We ran r²SCAN on HSE06 geometries on a silver atom occupying a silicon lattice site in alpha-quartz silica (defect charge 0, electron spin 1/2, point symmetry ~C2) (remark: HSE06, which gave the structure, may spread the hole too far) and found that its total spin population on the Ag atoms is 0.20 electrons, its total spin population on the O atoms is 0.80 electrons and its total spin population on the Si atoms is 0.01 electrons.